Calculated properties

compound, system, functional, remark, ¹⁷O quadrupolar coupling constant C_Q [MHz], asymmetry parameter η of the electric field gradient tensor
low-density a-InGaZnO4 (ρ = 4.75 g/cm³), "O atom (bonded to 2 In and 1 Ga at 1.82 to 2.22 Å) (the higher in coupling of 2 such), defect-free, melt-quenched sample 2", DFT-r2SCAN, such values missed their lab check; a learned potential made the glass, 5.41, 0.53